| Formula | Space group | System | Functional | Remark | Result |
|---|---|---|---|---|---|
| ErB₂C₂ | P4/mbm | - | DFT (r2SCAN) | 4f moments left out | total magnetic moment per atom 0.0 Bohr magnetons per atom |
| CoNbAs | Pnma | - | DFT (PBEsol) | - | total magnetic moment per atom 0.0 Bohr magnetons per atom |
| SrLa2Se4 | I-42d | neutral La vacancy | r2SCAN+rVV10 | - | change in net spin moment caused by a single vacancy 1 μB |
| AlPt₃Fe₂(111) slab | Cmmm | - | DFT (r2SCAN) | - | surface energy 1.9 J m-2 |
| InSiS₃ | R-3 | - | r2SCAN+rVV10 | - | total magnetic moment per atom 0.0 Bohr magnetons per atom |
| Ca2InN | Cmcm | (041) surface | DFT-LDA | - | surface energy 0.9 J m-2 |
| MnCo₂Ge(101) slab | P4/mmm | - | DFT (r2SCAN) | - | work function φ 4.5 eV |
| Bi24Ga7AsO48 | Cm | - | r2SCANh | - | mean atomic volume 16 Å^3/atom |